Computed values

compound; symmetry; method; remark; energy of mixing from Hf2ZrCrN4 and V2ZrCrN4 in the Pmmm structure [meV/atom]
CrZrVHfN4; No. 25; PET-OMat-S (machine-learned potential); doubtful: the cell and its end members may not have kept one structure; -21.47